formula & space group & method & cell volume per atom [Å³ per atom] \\
\hline
YPd$_2$B$_2$ & C2/c, monoclinic & DFT (r2SCAN) & 14.2 \\
MgMn(BO$_3$)$_2$ & R$\bar{3}$, rhombohedral & r2SCAN+U & 8.7 \\